AgIn2Ga3S4Se4 (P2, monoclinic) was studied in PBEsol+D3, where its calculated band-gap energy equals 0.3 eV.